Computed values

crystal; symmetry; functional; result
CaAg2GeF8; P2/m, #10; r2SCAN; "mean net atomic charge of Ag from Bader analysis 0.81 e; mean net atomic charge of Ca from Bader analysis 1.71 e; mean net atomic charge of Ge from Bader analysis 2.79 e; mean net atomic charge of F from Bader analysis -0.76 e"
zinc tantalate; P321, #150; r2SCAN; "mean net atomic charge of Zn from Bader analysis 1.41 e; mean net atomic charge of Ta from Bader analysis 3.05 e; mean net atomic charge of O from Bader analysis -1.25 e"
LaY3Ru; P-1, #2; r2SCAN; "mean net atomic charge of La from Bader analysis 0.45 e; mean net atomic charge of Y from Bader analysis 0.73 e; mean net atomic charge of Ru from Bader analysis -2.56 e"
Sc2AgAl; Fm-3m, #225; r2SCAN; "mean net atomic charge of Sc from Bader analysis 1.46 e; mean net atomic charge of Ag from Bader analysis -1.48 e; mean net atomic charge of Al from Bader analysis -1.45 e"
Li8P2Se; Immm, #71; r2SCAN; "mean net atomic charge of Li from Bader analysis 0.86 e; mean net atomic charge of P from Bader analysis -2.53 e; mean net atomic charge of Se from Bader analysis -1.83 e"
Li3Rh2Zn; Fddd, #70; r2SCAN; "mean net atomic charge of Li from Bader analysis 0.84 e; mean net atomic charge of Rh from Bader analysis -1.20 e; mean net atomic charge of Zn from Bader analysis -0.13 e"
3R-LiTiS2; R-3m; r2SCAN; "mean net atomic charge of Li from Bader analysis 0.90 e; mean net atomic charge of Ti from Bader analysis 1.73 e; mean net atomic charge of S from Bader analysis -1.32 e"
Ag3AuS2; I4132; r2SCAN; "mean net atomic charge of Ag from Bader analysis 0.42 e; mean net atomic charge of Au from Bader analysis 0.02 e; mean net atomic charge of S from Bader analysis -0.64 e"
filled skutterudite BaFe4P12; -; r2SCAN; "mean net atomic charge of Ba from Bader analysis 1.22 e; mean net atomic charge of Fe from Bader analysis 0.38 e; mean net atomic charge of P from Bader analysis -0.23 e"
Cu3Ag; C2/m, #12; r2SCAN; "mean net atomic charge of Cu from Bader analysis 0.04 e; mean net atomic charge of Ag from Bader analysis -0.11 e"
K2Pa2Se5; Cmce, #64; r2SCAN+rVV10; "mean net atomic charge of K from Bader analysis 0.80 e; mean net atomic charge of Pa from Bader analysis 2.02 e; mean net atomic charge of Se from Bader analysis -1.13 e"
La2PdCuZn4; Amm2, #38; r2SCAN; "mean net atomic charge of La from Bader analysis 1.37 e; mean net atomic charge of Pd from Bader analysis -1.04 e; mean net atomic charge of Cu from Bader analysis -0.64 e; mean net atomic charge of Zn from Bader analysis -0.27 e"
BaU2N4; Fd-3m, #227; r2SCAN; "mean net atomic charge of Ba from Bader analysis 1.45 e; mean net atomic charge of U from Bader analysis 2.37 e; mean net atomic charge of N from Bader analysis -1.55 e"
C22H30NiS4; P-1, #2; r2SCAN+rVV10; "mean net atomic charge of Ni from Bader analysis 0.52 e; mean net atomic charge of C from Bader analysis -0.05 e; mean net atomic charge of H from Bader analysis 0.05 e; mean net atomic charge of S from Bader analysis -0.21 e"
KZnPuTe3; Cmcm, #63; r2SCAN+rVV10; "mean net atomic charge of K from Bader analysis 0.82 e; mean net atomic charge of Zn from Bader analysis 0.51 e; mean net atomic charge of Pu from Bader analysis 1.59 e; mean net atomic charge of Te from Bader analysis -0.97 e"
C8H14ClNO; P21; r2SCAN+rVV10; "mean net atomic charge of C from Bader analysis 0.01 e; mean net atomic charge of H from Bader analysis 0.22 e; mean net atomic charge of O from Bader analysis -1.24 e; mean net atomic charge of N from Bader analysis -1.22 e; mean net atomic charge of Cl from Bader analysis -0.75 e"